DFT results

The reaction Si-H + H2S → Si-SH + H2 of one molecule with one Si-H bond in Si40C44H60 model of a-SiC:H at 42 at% H (at one 1.49 Å bond picked for a low product, with the attacked Si bonded to 1 H and 3 C, and the leaving H to 1 Si, before the molecule comes) was studied in r2SCAN+rVV10 (remark: the glass is a bond-switching model), where its Bader charge of the attacked Si equals 2.74 e and its Bader charge of the leaving H equals -0.67 e.